Calculated properties

tetragonal copper cadmium oxide CuCd3O4 [P-4m2, No. 115] (start: HSE06) was studied in DFT (HSE06), where its band gap of the HSE06 run from which G0W0 starts equals 0.96 eV.
Within DFT (HSE06), LiCuO2 [Fd-3m] (start: HSE06) is found to have a band gap of the HSE06 run from which G0W0 starts of 1.99 eV.